DFT results

With r2SCAN+SOC, we obtain for a neutral Hf vacancy in Hf2Mo4CN5 (C2) (36-atom cell, from the pure elements) (remark: doubtful: it includes the strain energy of another functional's geometry) a formation energy of 3.86 eV.
With optB86b-vdW, we obtain for a neutral Sn vacancy in Zn2SnSiN4 (I-4) (40-atom cell, from the pure elements) (remark: doubtful: it includes the strain energy of another functional's geometry) a formation energy of 7.03 eV.
Calculations on a neutral v(Te) center (site 2 of 3) in Sc5SbTe5 (P-1, No. 2) (33 atoms per supercell, pure elements as reference) with r2SCAN+SOC (remark: doubtful: it includes the strain energy of another functional's geometry) yield a formation energy of 3.83 eV.
Calculations on a neutral Si-on-Sn antisite (next to 2 Si and 2 Sn) in SnSi2 (P2/m) (24-atom cell, Sn-rich) with MS-PBEl (remark: doubtful: it includes the strain energy of another functional's geometry) yield a formation energy of -0.54 eV.